Crystal  Symmetry  Theory  Remark  Energy of mixing from NbTiSi and NbTaSi in the I4/mmm structure [meV/atom]
Nb$_4$Si$_4$TaTi$_3$  C2/m, no. 12  PBEsol  doubtful: the cell and its end members may not have kept one structure  -6.323